Calculated properties

| crystal | space group | system | functional | remark | result |
|---|---|---|---|---|---|
| bare Mo(110) surface | - | Hf atom (bonded to O, H and 11 C, and to Mo of the surface) of intact adsorbed Hf(MeCp)2Me(OMe), coverage 0.65 per nm² | r2SCAN ΔSCF on r2SCAN+rVV10 geometries | its lab check passed, but had no case like this; partly dissociated, with a bond stretched by over 18%; its calibration, in a metal, may not carry over; at best metastable, as a reacted form is lower; less sure for a transition metal in a compound | Hf 4f7/2 binding energy (referenced to the Fermi level, calibrated to one measured line) 16.36 eV |
| wurtzite GaN | P63mc | Rh on Ga's site, charge -1, spin 3/2, about C3v symmetry, nucleus: Ga with 4 N at 1.90 to 1.96 Å, 3.2 Å from the atom with the most spin, mean of 3 alike | r2SCAN on HSE06 geometries | - | e²qQ/h for ⁶⁹Ga -10.8 MHz; net spin within the atom's Voronoi cell 0.007 electrons |
| gas-phase ligand-exchange reaction BBr3 + TiCl4 → BBr2Cl + TiBrCl3 | - | - | ωB97X-D3(BJ) | - | relative entropy ΔS of the singlet TS in step 2 of 2 at 298 K and 1 bar (separated reactants as zero) -162.5 J/(mol K); zero-point vibrational energy (ZPVE) of the transition state relative to the separated reactants for singlet step 2 of 2 0.9 kJ mol⁻¹ |
| bare Ta(110) surface | - | N atom (bonded to 2 C and Hf, and to Ta of the surface; one of 2 alike) of intact adsorbed HfCp(NMe2)3, coverage 0.81 per nm² | PBEsol ΔSCF on r2SCAN+rVV10 geometries | its lab check passed, but had no case like this; partly dissociated, with a bond stretched by over 18% | N 1s binding energy (referenced to the Fermi level, calibrated to one measured line) 398.88 eV |